wurtzite GaN [P63mc], Sr on Ga's site, charge +1, spin 1, about Cs symmetry, nucleus: Ga with 4 N at 1.91 to 1.96 Å, 1.96 Å from the atom with the most spin, mean of 2 alike by r²SCAN on HSE06 geometries (remark: the isotropic part lacks core polarization; in a test radical the isotropic part was over 25% off the all-electron value) -> isotropic ⁶⁹Ga hyperfine coupling a -41.2 MHz, axial ⁶⁹Ga hyperfine coupling b (A∥ = a + 2b) -0.97 MHz
β-Ga₂O₃ [C2/m], Hf–Li complex (Hf_Ga–Li_Ga), charge +1, spin 1, on the Ga site with 4 O at a mean 1.84 Å and the Ga site with 6 O at a mean 2.00 Å, about C1 symmetry, nucleus: Ga with 6 O at 1.93 to 2.06 Å, 2.01 Å from the atom with the most spin by HSE06 (remark: the isotropic part lacks core polarization) -> isotropic ⁶⁹Ga hyperfine coupling a -33.2 MHz, axial ⁶⁹Ga hyperfine coupling b (A∥ = a + 2b) -0.45 MHz